Simulation summary

Task: estimate the r²SCAN result for As substituting for Sb in Ti4CSb2P (P-3m1) (1 in 8).
Answer: DOS within ~0.4 eV of E_F 0.579 states/eV per atom

Task: estimate the r²SCAN result for an Y substitutional on Sr (next to 2 Mg and 5 Zn) in orthorhombic ordered SrMg0.25Zn0.75 (Pmm2) (1 in 16).
Answer: unit-cell edge length a 4.311 Å, lattice parameter b 4.751 Å, cell parameter along the c axis 12.64 Å, average nearest-neighbor distance at the 7-coordinate dopant site 3.167 Å and lattice volume change on a per-atom basis -2.950 %